Crystal & Symmetry & System & Theory & net spin moment [μB per atom] \\
\hline
(001) Co5TaTi6 surface & Immm, #71 & 18.9 Å film & PBEsol & 0.0 \\